Simulation summary

Q: What does PBEsol give for randomly placed Co atoms on Si sites in CoSi (P213) (12.0 per 100 lattice sites, or 24% of the Si sites, begun with parallel moments)?
A: The typical distance from Si to the nearest Si is 2.69 Å, the typical distance from Si to the nearest Co is 2.27 Å and the typical distance from Co to the nearest Co is 2.39 Å.

Task: estimate the PBEsol result for a random distribution of Si on the Mo sublattice of cubic molybdenum (Im-3m, No. 229) (12.0 for every 100 atomic sites of the perfect crystal).
Answer: typical distance from Si to the nearest Si 3.02 Å, typical distance from Si to the nearest Mo 2.64 Å and typical distance from Mo to the nearest Mo 2.65 Å

Q: What does PBEsol give for amorphous-phase Pd2Si (melt-quench model) (remark: a learned potential made the glass)?
A: The typical distance from Si to the nearest Si is 3.10 Å, the typical distance from Si to the nearest Pd is 2.37 Å and the typical distance from Pd to the nearest Pd is 2.75 Å.

Q: What does PBEsol give for randomly placed Ti atoms on Si sites in TiSi (Pnma) (3.1 per 100 lattice sites, or 6% of the Si sites)?
A: The typical distance from Si to the nearest Si is 2.39 Å, the typical distance from Si to the nearest Ti is 2.54 Å and the typical distance from Ti to the nearest Ti is 3.08 Å.